compound  theory  remark  defect segregation energy, E_seg, from the NiSi2 bulk to the boundary (negative for attraction) [eV]
diffusion of the interstitial B along the Σ11 (113)[1-10] symmetric tilt grain boundary in fluorite NiSi2  r2SCAN  not checked against measurements; some host atoms leave their sites in the lowest form  -3.28